First-principles data

According to GGA-PBEsol, a 2D form of Sb2O2ClBr (uniaxial ΔL/L0 = +2.4% along the in-plane direction orthogonal to a shortest lattice vector) has an a-axis length of 3.715 Å, a unit cell dimension b of 7.687 Å, an average nearest-neighbor distance of 2.496 Å, an out-of-plane distance between the outermost atoms of 5.532 Å, a shortest O nearest-neighbour distance of 2.226 Å and a longest O bond length in the first coordination shell of 2.281 Å.
According to GGA-PBE, InGaAsSb [P3m1] (-1.2% (0001) biaxial strain) has an a-axis length of 4.319 Å, a unit-cell edge length c of 7.305 Å, a volumetric mass density of 5.365 g/cc, an average nearest-neighbor distance of 2.642 Å, a shortest As nearest-neighbour distance of 2.598 Å and a longest As bond length in the first coordination shell of 2.675 Å.